Calculated properties

formula & symmetry & system & theory & result \\
\hline
vanadium pentoxide & P$\bar{1}$, no. 2 & (100) in-plane biaxial strain of +1% & PBE+D3(BJ) & strain energy 1.871 meV/atom; average in-plane stress (tensile positive) 2.357 GPa \\
ordered Sn$_{0.75}$Si$_{0.25}$ & P3m1, no. 156 & -0.75% [0001] uniaxial strain & GFN1-xTB (tight binding) & strain energy 0.405 meV/atom; σ$_{uniaxial}$ (tensile > 0) -0.514 GPa \\